crystal & space group & system & functional & remark & result \\
\hline
HfAuIn & Cmcm, #63 & - & r²SCAN & - & average volume per atom 21.5 Å³ per atom \\
manganese ditelluride (MnTe$_{2}$) & Cmcm, #63 & neutral antisite Mn on the Te sublattice, supercell of 24 atoms, under tellurium-rich conditions & LDA & doubtful: it includes the strain energy of another functional's geometry & E$_{form}$ 1.46 eV \\
ordered Hf$_{0.5}$Ti$_{1.5}$CN & R3m, #160 & (11$\bar{2}$0) slab, 7.7 Å thin film & r²SCAN & - & surface energy γ 3.27 J m⁻² \\
cubic AlCl6Fr2K & No. 225 & (110) surface plane, 15.0 Å slab & r²SCAN & - & surface energy γ 0.24 J m⁻² \\
CaV$_{2}$O$_{5}$ & Pmmn, #59 & vanadium-site In, 1 out of 8 & HSE06 & not the ground state & calculated energy gap between occupied and unoccupied states 1.860 eV; net magnetic moment of the simulation cell (spin only) 6 μB; maximum spin magnetic moment on a single atom 0.788 μB \\
VPd$_{2}$NiGe$_{2}$ & P2$_{1}$/m, #11 & (100) slab, 12.4 Å thin film & HSEsol & - & E$_{vac}$ − E$_{F}$ 4.75 eV \\
Sr$_{2}$CuCrO$_{3}$S & P4/nmm, #129 & - & HSE06 & - & unit-cell parameter a 3.901 Å; unit-cell edge length c 15.43 Å; crystallographic density D$_{x}$ 5.246 g/cm³; ⟨d$_{NN}$⟩ 2.185 Å; minimum interatomic distance 1.870 Å \\
Mn$_{2}$Pd$_{3}$ & I4/mmm, #139 & Pd-site Pt (next to 5 Mn and 9 Pd), dopant: Pt, 6.67% & r²SCAN & not the ground state; doubtful: the cells may differ in a second way, such as a distortion that only some of them made, so their differences needn't come from the stated change & unit-cell parameter a 3.004 Å; unit-cell edge length c 16.65 Å; average distance from the dopant site to its 14 nearest neighbors 2.895 Å; relative change in mean atomic volume -0.091 % \\
Sr$_{2}$PdAg$_{3}$Zn$_{4}$ & P$\bar{4}$m2, #115 & - & r²SCAN & - & electronic density of states near the Fermi level (within about 0.4 eV) 0.450 states/eV per atom \\
WCuAl & P3$_{1}$12, #151 & - & OFR2 & doubtful: it includes the strain energy of another functional's geometry & formation energy 0.21 eV per atom \\
NbWIrO9 & P3 & neutral O interstitial, 36-atom cell, from the pure elements & LDA & doubtful: it includes the strain energy of another functional's geometry & E$_{form}$ 0.45 eV \\
ZrNbSb & I4/mmm, #139 & neutral vacant Sb site, 30-atom supercell & r²SCAN & - & average outward displacement of the defect's nearest neighbors -0.164 Å; largest displacement of a host atom 0.301 Å \\
rhombohedral AuBa2N & No. 160 & (11-20) surface plane, 7.9 Å slab & HISS & - & calculated minimum direct energy gap 1.505 eV \\
Zr$_{2}$Ta$_{2}$MoC$_{5}$ & C2/m, #12 & neutral C self-interstitial, 30-atom supercell & MS-B86bl & - & electronic density of states near the Fermi level (within about 0.4 eV) 0.315 states/eV per atom \\
Sr$_{5}$Mg & - & (10$\bar{1}$0) slab, thickness ≈ 12 Å, indexed as {11-20} in the underlying hexagonal cell, Ba substituted for the outermost Sr & HSE06 & - & E$_{vac}$ − E$_{F}$ 2.38 eV \\
Y$_{2}$Rh$_{2}$In & Immm, #71 & (010) slab, 5.8 Å thin film & vdW-DF3-opt1 & doubtful: it includes the strain energy of another functional's geometry & surface energy γ 1.58 J m⁻² \\
NbPtCu & - & (11$\bar{2}$0) slab, about 9 Å thick, with manganese in place of the outermost copper & HSE06 & - & electronic density of states near the Fermi level (within about 0.2 eV) 0.588 states/eV per atom; spin polarization P close to the Fermi level 2.40 %; maximum spin magnetic moment on a single atom 4.302 μB \\
ZnGa$_{8}$Al$_{2}$ & P4/mmm, #123 & neutral vacant Ga site (site 2 of 3), vs. pure elements, 33 atoms/cell & PBEsol & doubtful & E$_{form}$ 0.40 eV \\
Ta6VFe & I4/mmm & (100) surface, 6.7 Å film & r²SCAN & doubtful & electronic density of states near the Fermi level (within about 0.2 eV) 1.206 states/eV per atom \\
Ni$_{2}$AgSn & Ama2, #40 & (010) slab, 9.6 Å thin film & r²SCAN & - & E$_{vac}$ − E$_{F}$ 4.55 eV \\
dimagnesium titanate (Mg$_{2}$TiO$_{4}$) & Pbam, #55 & Ti-site Bi, 1 out of 4 & PBEsol & doubtful & net magnetic moment of the simulation cell (spin only) 0.500 μB; maximum spin magnetic moment on a single atom 0.077 μB \\
NbWMo$_{2}$ & Immm, #71 & - & r2SCAN+rVV10 & - & average volume per atom 16.1 Å³ per atom \\
H$_{3}$CuZnO$_{3}$Cl & P2$_{1}$/m, #11 & neutral vacant O site (site 1 of 2), 36-atom supercell & PBEsol & - & net magnetic moment of the simulation cell (spin only) 2 μB; maximum spin magnetic moment on a single atom 0.616 μB \\
Nb$_{3}$Si$_{2}$ & P4/mbm, #127 & - & HISS & - & electronic density of states near the Fermi level (within about 0.4 eV) 0.404 states/eV per atom \\
Ti2VC3 & I4/mmm & (100) surface, 9.0 Å film & PBEsol & - & E$_{vac}$ − E$_{F}$ 4.10 eV \\
Sr5Ca & P4/mmm & - & r²SCAN & - & formation energy 0.01 eV per atom \\
Nb2RhAu2 & Immm & (110) surface, 9.3 Å film & r2SCAN+SOC & doubtful: it includes the strain energy of another functional's geometry & surface energy γ 1.76 J m⁻² \\
Y$_{4}$Sc$_{3}$ & I4/mmm, #139 & (110) slab, 12.1 Å thin film & r²SCAN & doubtful: it includes the strain energy of another functional's geometry & surface energy γ 1.08 J m⁻² \\
RuNbO4 & R-3m & neutral Nb-on-Ru antisite, 24-atom cell & r²SCAN & - & electronic density of states near the Fermi level (within about 0.4 eV) 0.705 states/eV per atom \\
Li2O & Fm-3m & (110) surface, 14.6 Å film & PBEsol & - & surface energy γ 1.02 J m⁻² \\
Ta$_{3}$Nb$_{2}$CrC$_{6}$ & P3m1, #156 & Cr-site Ni, 1 out of 4 & HSE06 & doubtful: the cell isn't fully relaxed & electronic density of states near the Fermi level (within about 0.4 eV) 0.226 states/eV per atom; spin polarization P close to the Fermi level -8.21 %; net magnetic moment of the simulation cell (spin only) 9.235 μB; maximum spin magnetic moment on a single atom 2.472 μB \\
MgZr$_{3}$Ti$_{2}$ & P4/mmm, #123 & neutral vacant Ti site, 24-atom supercell & r2SCAN+SOC & - & electronic density of states near the Fermi level (within about 0.4 eV) 1.015 states/eV per atom \\